{"formula": "ClNPd2", "sg": "#187", "case": "on the lattice of Cu2NCl", "xc": "rev-vdW-DF2", "avg. NN distance rNN [Å]": 2.092, "average distance from the Pd site to the atoms in its nearest-neighbour shell [Å]": 2.003}
{"formula": "As2LaLi3", "sg": "#164", "xc": "r2SCAN", "remark": "doubtful", "avg. NN distance rNN [Å]": 2.707}
{"formula": "BrN3O3Ru", "sg": "#186", "case": "on the lattice of FeN3O3Br", "xc": "HSE06+D3", "avg. NN distance rNN [Å]": 1.401, "⟨d⟩ from the Ru site to its 3 NNs [Å]": 1.786}
{"formula": "Co3Ni5", "sg": "#123", "case": "on the lattice of Co3Cu5", "xc": "PBEsol", "avg. NN distance rNN [Å]": 2.444, "⟨d⟩ from the Ni site to its 12 NNs [Å]": 2.503}
{"formula": "delta-Sb2Te", "case": "+4.5% shear strain between [11-20] and [1-100]", "xc": "r2SCAN+D3(BJ)", "avg. NN distance rNN [Å]": 2.957, "minimum distance from Te to its nearest neighbors [Å]": 2.976, "distance from tellurium to the furthest atom in its first coordination sphere [Å]": 3.180}
{"formula": "Hg3S2Se", "sg": "P63mc", "case": "+3% biaxial strain in the (0001) plane, other dimensions held", "xc": "r2SCAN", "avg. NN distance rNN [Å]": 2.638, "minimum distance from S to its nearest neighbors [Å]": 2.617, "distance from sulfur to the furthest atom in its first coordination sphere [Å]": 2.646}
{"formula": "Ba3GaIn2Mg3", "sg": "#189", "case": "+3% biaxial strain in the (11-20) plane, other dimensions held", "xc": "r2SCAN", "avg. NN distance rNN [Å]": 3.300, "minimum distance from Ba to its nearest neighbors [Å]": 3.463, "distance from barium to the furthest atom in its first coordination sphere [Å]": 4.377}
{"formula": "GeV5", "sg": "#189", "case": "on the lattice of Ti5Ge", "xc": "r2SCAN", "avg. NN distance rNN [Å]": 2.829, "⟨d⟩ from the V site to its 12 NNs [Å]": 2.857}
{"formula": "AcBi2Li2Na", "sg": "#164", "case": "on the lattice of NaLi2AcSb2", "xc": "PBEsol", "avg. NN distance rNN [Å]": 2.952, "⟨d⟩ from the Bi site to its 10 NNs [Å]": 3.167}
{"formula": "GaGePt6", "sg": "#121", "case": "+1.6% biaxial strain in the (001) plane, other dimensions held", "xc": "r2SCAN", "avg. NN distance rNN [Å]": 2.582, "minimum distance from Ge to its nearest neighbors [Å]": 2.499, "distance from germanium to the furthest atom in its first coordination sphere [Å]": 3.140}
{"formula": "FeMnNi5Pt", "sg": "#38", "case": "on the lattice of MnFeCoNi5", "xc": "r2SCAN", "avg. NN distance rNN [Å]": 2.436, "⟨d⟩ from the Pt site to its 12 NNs [Å]": 2.529}
{"formula": "Ag3Pd8", "sg": "#12", "case": "on the lattice of Pd8Cu3", "xc": "r2SCAN", "avg. NN distance rNN [Å]": 2.692, "⟨d⟩ from the Ag site to its 12 NNs [Å]": 2.716}
{"formula": "Ag7Al3", "sg": "#12", "case": "+0.75% shear strain between [001] and [010]", "xc": "r2SCAN", "avg. NN distance rNN [Å]": 2.785, "minimum distance from Al to its nearest neighbors [Å]": 2.768, "distance from aluminum to the furthest atom in its first coordination sphere [Å]": 2.974}
{"formula": "BaO8Sr3", "sg": "#25", "case": "+2.25% shear strain between [001] and [100]", "xc": "r2SCAN", "avg. NN distance rNN [Å]": 1.845, "minimum distance from O to its nearest neighbors [Å]": 1.498, "distance from oxygen to the furthest atom in its first coordination sphere [Å]": 1.515}
{"formula": "LiCN", "sg": "Pnma", "case": "+2.4% shear strain between [001] and [010]", "xc": "HSE06", "avg. NN distance rNN [Å]": 1.463, "minimum distance from Li to its nearest neighbors [Å]": 2.053, "distance from lithium to the furthest atom in its first coordination sphere [Å]": 2.153}
{"formula": "Hf2InOs", "sg": "#123", "case": "on the lattice of Hf2FeIn", "xc": "r2SCAN", "avg. NN distance rNN [Å]": 2.815, "⟨d⟩ from the Os site to its 8 NNs [Å]": 2.741}
{"formula": "BiGeSbTe4", "case": "sheet, +3.6% biaxial strain in its plane", "xc": "HSE06", "avg. NN distance rNN [Å]": 2.948, "vertical height h between the lowest and highest atoms [Å]": 10.87, "minimum distance from Bi to its nearest neighbors [Å]": 3.107, "distance from bismuth to the furthest atom in its first coordination sphere [Å]": 3.223}
{"formula": "zinc silicate-V", "sg": "#74", "case": "+3% biaxial strain in the (001) plane, other dimensions held", "xc": "HSE06", "avg. NN distance rNN [Å]": 1.815, "minimum distance from Si to its nearest neighbors [Å]": 1.651, "distance from silicon to the furthest atom in its first coordination sphere [Å]": 1.722}
{"formula": "YCo3Ni2", "sg": "P6/mmm", "case": "spins up-up-down", "xc": "PBEsol", "avg. NN distance rNN [Å]": 2.459}
{"formula": "PtPdIn4", "sg": "P4/mmm", "case": "on the lattice of PtPdSn4", "xc": "r2SCAN", "avg. NN distance rNN [Å]": 2.810, "⟨d⟩ from the In site to its 4 NNs [Å]": 2.810}
{"formula": "lutetium oxybromide (LuOBr)", "sg": "#59", "case": "on the lattice of ScOBr", "xc": "r2SCAN+D3(BJ)", "avg. NN distance rNN [Å]": 2.321, "⟨d⟩ from the Lu site to its 4 NNs [Å]": 2.168}
{"formula": "AsCF5N2OSe2", "sg": "#14", "case": "on the lattice of CAsF5N2OS2", "xc": "HSE06+D3", "avg. NN distance rNN [Å]": 1.623, "⟨d⟩ from the Se site to its 2 NNs [Å]": 1.783}
{"formula": "Mg2C", "sg": "Fm-3m", "case": "-2.25% biaxial strain in the (001) plane, other dimensions held", "xc": "HSE06", "avg. NN distance rNN [Å]": 2.308, "minimum distance from C to its nearest neighbors [Å]": 2.308, "distance from carbon to the furthest atom in its first coordination sphere [Å]": 2.308}
{"formula": "BiLaO6Zn2", "sg": "#148", "case": "+5.4% shear strain between [11-20] and [1-100]", "xc": "HSE06", "avg. NN distance rNN [Å]": 2.044, "minimum distance from La to its nearest neighbors [Å]": 2.406, "distance from lanthanum to the furthest atom in its first coordination sphere [Å]": 2.464}